{"formula": "orthorhombic AlB4N5", "sg": "Imm2", "xc": "DFT-PBEsol", "lowest optical phonon at the zone centre (negative if imaginary) [cm⁻¹]": 292.5, "mean electronic relative permittivity": 4.759, "mean lattice thermal conductivity at 300 K [W/(m K)]": 198.9, "mean lattice thermal conductivity at 300 K with a single isotope of each element [W/(m K)]": 226.0, "long-wavelength refractive index (mean over directions)": 2.182}
{"formula": "tetragonal TiGaAs", "sg": "P4/nmm", "xc": "PET-OMat-S (machine-learned potential)", "lowest optical phonon at the zone centre (negative if imaginary) [cm⁻¹]": 77.76}
{"formula": "gallium nitride", "case": "ε_biax = +3% in the (10-10) plane", "xc": "DFT-HSE06", "lowest optical phonon at the zone centre (negative if imaginary) [cm⁻¹]": 143.8}
{"formula": "monoclinic CaPN", "sg": "P21/m", "case": "at the lattice parameters of CaAsN", "xc": "DFT-HSE06", "lowest optical phonon at the zone centre (negative if imaginary) [cm⁻¹]": 125.5}
{"formula": "Ba4SbICl4", "sg": "Cm", "case": "+1.5% uniaxial strain along [010]", "xc": "DFT-r2SCAN", "lowest optical phonon at the zone centre (negative if imaginary) [cm⁻¹]": 37.86, "mean electronic relative permittivity": 3.845, "long-wavelength refractive index (mean over directions)": 1.961}
{"formula": "rhombohedral Ge4SF6", "sg": "R3", "case": "P = 1.5 GPa", "xc": "rVV10", "lowest optical phonon at the zone centre (negative if imaginary) [cm⁻¹]": 69.06}
{"formula": "MgTi4InN2", "sg": "P-6m2", "xc": "PET-MAD-S 1.6 (machine-learned potential)", "lowest optical phonon at the zone centre (negative if imaginary) [cm⁻¹]": 76.65}
{"formula": "orthorhombic PtPbS", "sg": "Pca21", "xc": "PET-MAD-S 1.6 (machine-learned potential)", "lowest optical phonon at the zone centre (negative if imaginary) [cm⁻¹]": 64.47}
{"formula": "BaSrAsI", "sg": "R3m", "xc": "DFT-PBEsol", "lowest optical phonon at the zone centre (negative if imaginary) [cm⁻¹]": 57.27}
{"formula": "rhombohedral TaSe2H", "sg": "R3m", "case": "at the lattice parameters of TaS2H", "xc": "DFT (LDA)", "lowest optical phonon at the zone centre (negative if imaginary) [cm⁻¹]": 168.9}
{"formula": "trigonal Sn2S2SeTe", "sg": "P3m1", "xc": "r2SCAN+D3(BJ)", "lowest optical phonon at the zone centre (negative if imaginary) [cm⁻¹]": 23.30}
{"formula": "PdCuAsO", "sg": "P4/nmm", "xc": "DFT-PBEsol", "lowest optical phonon at the zone centre (negative if imaginary) [cm⁻¹]": 29.12}